Computed values

Task: estimate the SevenNet-l3i5 (machine-learned potential) result for hexagonal RuCo$_{7}$ (space group P-6m2).
Answer: ΔE$_{f}$ 0.07 eV/atom

Task: estimate the r2SCAN+rVV10 result for rhombohedral TiSe$_{2}$ (space group R-3m) (ε$_{biax}$ = +2.4% in the (0001) plane).
Answer: average Fermi velocity 2.907 10⁵ m/s

Q: What does CHGNet 0.3.0 (machine-learned potential) give for Ga2AlP3 (space group Cm) (at 4 GPa)?
A: The V/N is 19.9 Å3/atom.

Q: What does HSE give for Nb3Au (space group P4/nmm)?
A: The density of states within about 0.2 eV of the Fermi energy is 0.693 states/eV per atom.

Task: estimate the r²SCAN result for BaSrMg2In6 (space group C222) (-4.5% biaxial strain in the (001) plane).
Answer: density of states within about 0.2 eV of the Fermi energy 0.322 states/eV per atom, strain energy per atom 35.63 meV atom⁻¹ and average of the two in-plane principal stresses (tension taken as positive) -4.665 GPa

Task: estimate the MACE-MPA-0 (machine-learned potential) result for rhombohedral HfNb$_{3}$C$_{3}$Si (space group R3m).
Answer: ΔE$_{f}$ -0.65 eV/atom

Task: estimate the HSE06+D3 result for C9H3Cl2NO2S (space group C2/c).
Answer: calculated band gap E$_{g}$ 3.73 eV

Q: What does sX-LDA give for SrZrPI (space group R3m) (remark: doubtful: the average over energy may be far from the value at the Fermi level itself, and can even change the other way)?
A: The density of states within about 0.2 eV of the Fermi energy is 0.340 states/eV per atom.